* H2(ads) → 2 H(ads) on the Ru(10-15) surface with a preadsorbed dmbd coverage of 1.8 nm⁻², 1.69 nm² cell, dmbd: 2,3-dimethylbutadiene: harmonic transition-state theory on optB88-vdW//rev-vdW-DF2 (remark: the same calculation in rev-vdW-DF2 missed its lab check on clean surfaces' barriers; an adsorbed state may be short-lived; it may split as it lands; no saddle was found on the path) log10 of the forward rate constant in s⁻¹ at 200 °C 13.0, log10 of the forward rate constant in s⁻¹ at 300 °C 13.1, log10 of the forward rate constant in s⁻¹ at 400 °C 13.1
* CHCHCCHCH* + O* -> CHCHCCHC* + OH* on Ir (100): harmonic transition-state theory on optB88-vdW//rev-vdW-DF2 (remark: the same calculation in rev-vdW-DF2 missed its lab check on barriers; a lower minimum lies just before the saddle) log10 of the forward rate constant in s⁻¹ at 200 °C, per site at unit coverages 6.5, log10 of the forward rate constant in s⁻¹ at 300 °C, per site at unit coverages 7.6, log10 of the forward rate constant in s⁻¹ at 400 °C, per site at unit coverages 8.4